First-principles data

| formula | space group | system | method | remark | result |
|---|---|---|---|---|---|
| Sr2OBr2 | No. 65 | - | GGA-PBE | doubtful | hole mass (harmonic mean over directions) 1.468 m_e |
| ordered InP0.5As0.5 | No. 156 | - | r²SCAN+rVV10 | - | hole mass (harmonic mean over directions) 0.103 m_e |
| ordered KTa0.5Nb0.5O3 | No. 225 | - | HSE06@PBE | - | computed smallest direct gap 3.601 eV |
| Ga4AlP3As2 | Cm | - | GFN1-xTB (tight binding) | - | volume 22.7 Å³ per atom |
| PbZn2O4 | No. 227 | - | mBJ | - | mean electron mass 0.25 electron masses |
| PbBaO2 | No. 28 | uniaxial ε_[100] = +3%, ε_⊥ = 0 | rev-vdW-DF2 | - | uniaxial stress, positive in tension 2.952 GPa |
| TiLiC2O6 | No. 155 | - | GGA-PBE | - | energy of formation -1.84 eV per atom |
| GeSi5N8 | Pm | +0.8% uniaxial strain along [100] | GFN1-xTB (tight binding) | - | energy relative to the unstrained cell 0.460 meV/atom; uniaxial stress, positive in tension 1.608 GPa |
| ordered W0.5Mo0.5S2 | - | two-dimensional structure, uniaxial strain ε_xx = +0.75%, x ∥ shortest lattice vector | GFN1-xTB (tight binding) | - | mean electron mass 0.48 electron masses |
| W2CsC6 | No. 227 | same cell size and shape as CsW2O6 | GGA-PBE | - | mean distance to the nearest neighbour 2.121 Å; mean distance from the C site to its 2 nearest neighbours 1.989 Å |
| Fe4SnSi3 | R3 | - | LDA | - | density of states within about 0.2 eV of the Fermi level 1.019 states/eV per atom |
| ordered In0.8Ga0.2As | No. 119 | - | GGA-PBE | - | volume 28.4 Å³ per atom |